DFT results

MnTi2O4 in I41/a by r2SCAN+U+rVV10 → bulk modulus B0 167 GPa
orthorhombic LaPt in Cmcm by r2SCAN+rVV10 → calculated density 11.14 g/cm3, atomization energy per atom 6.41 eV/atom, electronic density of states at the Fermi level N(EF) 0.729 per eV per atom
Cd12Zn3SiSe16 in I-43m by HSE06 → calculated band gap with SOC 1.00 eV
tetragonal CaPt2Ge2 (100) in P4/nmm by r2SCAN → surface energy γ 0.85 J/m²